Simulation summary

Calculations on electrons in CdZnSn2As4 (space group I-4) with HSE06 + SOC yield a S (600 K, doping 1e+18 cm⁻³) of -188 uV/K and a S (600 K, doping 1e+19 cm⁻³) of -73 uV/K.

With r2SCAN + SOC, we obtain for holes in monoclinic CdMgTe2 (space group Cm, monoclinic) a S (600 K, doping 1e+18 cm⁻³) of 607 uV/K, a S (600 K, doping 1e+19 cm⁻³) of 410 uV/K, a S (600 K, doping 1e+20 cm⁻³) of 220 uV/K and a S (600 K, doping 1e+21 cm⁻³) of 76 uV/K.

With HSE06 + SOC, we obtain for holes in triclinic AgC3N2H6S (space group P-1, triclinic) a S (600 K, doping 1e+18 cm⁻³) of 778 uV/K, a S (600 K, doping 1e+19 cm⁻³) of 580 uV/K, a S (600 K, doping 1e+20 cm⁻³) of 382 uV/K and a S (600 K, doping 1e+21 cm⁻³) of 186 uV/K.

With r2SCAN + SOC, we obtain for electrons in MgGa2TiO6 (space group R3) a S (600 K, doping 1e+18 cm⁻³) of -849 uV/K, a S (600 K, doping 1e+19 cm⁻³) of -651 uV/K, a S (600 K, doping 1e+20 cm⁻³) of -452 uV/K and a S (600 K, doping 1e+21 cm⁻³) of -254 uV/K.

Calculations on holes in Ba3SrSn2 (space group Ibam) with HSE06 + SOC yield a S (600 K, doping 1e+18 cm⁻³) of 108 uV/K, a S (600 K, doping 1e+19 cm⁻³) of 264 uV/K, a S (600 K, doping 1e+20 cm⁻³) of 142 uV/K and a S (600 K, doping 1e+21 cm⁻³) of 46 uV/K.

With HSE06 + SOC, we obtain for holes in KAuSe (space group Cmcm) a S (600 K, doping 1e+18 cm⁻³) of 622 uV/K, a S (600 K, doping 1e+19 cm⁻³) of 426 uV/K, a S (600 K, doping 1e+20 cm⁻³) of 243 uV/K and a S (600 K, doping 1e+21 cm⁻³) of 117 uV/K.

With r2SCAN + SOC, we obtain for n-type carriers in monoclinic NbIrSr2O6 (space group C2/m, monoclinic) a S (600 K, doping 1e+18 cm⁻³) of -676 uV/K, a S (600 K, doping 1e+19 cm⁻³) of -478 uV/K, a S (600 K, doping 1e+20 cm⁻³) of -281 uV/K and a S (600 K, doping 1e+21 cm⁻³) of -100 uV/K.

Calculations on holes in monoclinic UCd2O5 (space group C2/c, monoclinic) with r2SCAN + SOC yield a S (600 K, doping 1e+18 cm⁻³) of 745 uV/K, a S (600 K, doping 1e+19 cm⁻³) of 547 uV/K, a S (600 K, doping 1e+20 cm⁻³) of 348 uV/K and a S (600 K, doping 1e+21 cm⁻³) of 149 uV/K.

Calculations on n-type carriers in vacancy-ordered double perovskite SnCs2Cl6 with r2SCAN + SOC yield a S (600 K, doping 1e+18 cm⁻³) of -511 uV/K, a S (600 K, doping 1e+19 cm⁻³) of -315 uV/K, a S (600 K, doping 1e+20 cm⁻³) of -138 uV/K and a S (600 K, doping 1e+21 cm⁻³) of -35 uV/K.

With r2SCAN + SOC, we obtain for holes in monoclinic SnSr2O2Se2 (space group C2/m, monoclinic) a S (600 K, doping 1e+18 cm⁻³) of 705 uV/K, a S (600 K, doping 1e+19 cm⁻³) of 507 uV/K, a S (600 K, doping 1e+20 cm⁻³) of 310 uV/K and a S (600 K, doping 1e+21 cm⁻³) of 132 uV/K.

Calculations on n-type carriers in trigonal Nb3TeI7 (space group P3m1, trigonal) with HSE06 + SOC yield a S (600 K, doping 1e+18 cm⁻³) of -651 uV/K, a S (600 K, doping 1e+19 cm⁻³) of -453 uV/K, a S (600 K, doping 1e+20 cm⁻³) of -262 uV/K and a S (600 K, doping 1e+21 cm⁻³) of -86 uV/K.

Calculations on electrons in RbPt2S3 (space group R-3m) with HSE06 + SOC yield a S (600 K, doping 1e+18 cm⁻³) of -622 uV/K, a S (600 K, doping 1e+19 cm⁻³) of -424 uV/K, a S (600 K, doping 1e+20 cm⁻³) of -232 uV/K and a S (600 K, doping 1e+21 cm⁻³) of -76 uV/K.

With r2SCAN + SOC, we obtain for holes in NbO(AsO4) (space group P4/n) a S (600 K, doping 1e+18 cm⁻³) of 830 uV/K, a S (600 K, doping 1e+19 cm⁻³) of 631 uV/K, a S (600 K, doping 1e+20 cm⁻³) of 433 uV/K and a S (600 K, doping 1e+21 cm⁻³) of 236 uV/K.

With r2SCAN + SOC, we obtain for holes in tetragonal Ir5Hf3B2 (space group P4/mbm, tetragonal) (remark: The undoped crystal's own electrons and holes change the coefficient by 10 μV/K or more up to 10²¹ per cm³ at 300 K, up to 10²¹ at 600 K and up to 10²¹ at 900 K, and the second set's often at heavier doping and lower temperature too. Those values, of which some even have their sign reversed, hang on the overlap, and on giving electrons and holes the same relaxation time. r2SCAN can close a real gap. HSE06 gives these bands no gap) a S (600 K, doping 1e+18 cm⁻³) of -2 uV/K, a S (600 K, doping 1e+19 cm⁻³) of -2 uV/K, a S (600 K, doping 1e+20 cm⁻³) of -2 uV/K and a S (600 K, doping 1e+21 cm⁻³) of -2 uV/K.

With r2SCAN + SOC, we obtain for holes in orthorhombic Hg2MgTe3 (space group Cmc21, orthorhombic) (remark: The undoped crystal's own electrons and holes change the coefficient by 10 μV/K or more up to 10¹⁸ per cm³ at 600 K and up to 10¹⁹ at 900 K, and the second set's often at heavier doping and lower temperature too. Those values, of which some even have their sign reversed, hang on the gap, and on giving electrons and holes the same relaxation time. r2SCAN usually makes a gap too narrow. HSE06 gives these bands a gap of 0.83 eV) a S (600 K, doping 1e+18 cm⁻³) of 540 uV/K, a S (600 K, doping 1e+19 cm⁻³) of 370 uV/K, a S (600 K, doping 1e+20 cm⁻³) of 189 uV/K and a S (600 K, doping 1e+21 cm⁻³) of 58 uV/K.

Calculations on holes in tetragonal ZnCdSe2 (space group I-42d, tetragonal) with HSE06 + SOC yield a S (600 K, doping 1e+18 cm⁻³) of 600 uV/K, a S (600 K, doping 1e+19 cm⁻³) of 403 uV/K, a S (600 K, doping 1e+20 cm⁻³) of 216 uV/K and a S (600 K, doping 1e+21 cm⁻³) of 87 uV/K.

Calculations on n-type carriers in monoclinic Y3SbO3 (space group C2/m, monoclinic) with r2SCAN + SOC (remark: The undoped crystal's own electrons and holes change the coefficient by 10 μV/K or more up to 10¹⁹ per cm³ at 600 K and up to 10²⁰ at 900 K, and the second set's often at heavier doping and lower temperature too. Those values, of which some even have their sign reversed, hang on the gap, and on giving electrons and holes the same relaxation time. r2SCAN usually makes a gap too narrow. HSE06 gives these bands a gap of 0.95 eV) yield a S (600 K, doping 1e+18 cm⁻³) of 96 uV/K, a S (600 K, doping 1e+19 cm⁻³) of -531 uV/K, a S (600 K, doping 1e+20 cm⁻³) of -356 uV/K and a S (600 K, doping 1e+21 cm⁻³) of -154 uV/K.

Calculations on n-type carriers in orthorhombic BeZnSe2 (space group Pmn21, orthorhombic) with r2SCAN + SOC yield a S (600 K, doping 1e+18 cm⁻³) of -540 uV/K, a S (600 K, doping 1e+19 cm⁻³) of -359 uV/K, a S (600 K, doping 1e+20 cm⁻³) of -235 uV/K and a S (600 K, doping 1e+21 cm⁻³) of -111 uV/K.

Calculations on n-type carriers in tetragonal BiAgF4 (space group P4/mmm, tetragonal) with HSE06 + SOC yield a S (600 K, doping 1e+18 cm⁻³) of -515 uV/K, a S (600 K, doping 1e+19 cm⁻³) of -319 uV/K and a S (600 K, doping 1e+20 cm⁻³) of -140 uV/K.

With HSE06 + SOC, we obtain for n-type carriers in triclinic Ba3P2Se4O4 (space group P-1, triclinic) a S (600 K, doping 1e+18 cm⁻³) of -588 uV/K, a S (600 K, doping 1e+19 cm⁻³) of -390 uV/K, a S (600 K, doping 1e+20 cm⁻³) of -197 uV/K and a S (600 K, doping 1e+21 cm⁻³) of -29 uV/K.

Calculations on n-type carriers in orthorhombic SnO (space group Pbcm, orthorhombic) with HSE06 + SOC yield a S (600 K, doping 1e+18 cm⁻³) of -603 uV/K, a S (600 K, doping 1e+19 cm⁻³) of -406 uV/K, a S (600 K, doping 1e+20 cm⁻³) of -220 uV/K and a S (600 K, doping 1e+21 cm⁻³) of -77 uV/K.

With HSE06 + SOC, we obtain for n-type carriers in rhombohedral BiAgTe2 (space group R-3m, rhombohedral) a S (600 K, doping 1e+18 cm⁻³) of 15 uV/K, a S (600 K, doping 1e+19 cm⁻³) of -63 uV/K, a S (600 K, doping 1e+20 cm⁻³) of -188 uV/K and a S (600 K, doping 1e+21 cm⁻³) of -77 uV/K.

Calculations on holes in Hg3AsS4Cl (space group P63mc) with r2SCAN + SOC yield a S (600 K, doping 1e+18 cm⁻³) of 711 uV/K, a S (600 K, doping 1e+19 cm⁻³) of 512 uV/K, a S (600 K, doping 1e+20 cm⁻³) of 313 uV/K and a S (600 K, doping 1e+21 cm⁻³) of 110 uV/K.

Calculations on holes in orthorhombic Ta2CaO6 (space group Pnma, orthorhombic) with r2SCAN + SOC (remark: The holes are so heavy that they may hop rather than move in bands, which the calculation assumes) yield a S (600 K, doping 1e+18 cm⁻³) of 854 uV/K, a S (600 K, doping 1e+19 cm⁻³) of 656 uV/K, a S (600 K, doping 1e+20 cm⁻³) of 458 uV/K and a S (600 K, doping 1e+21 cm⁻³) of 264 uV/K.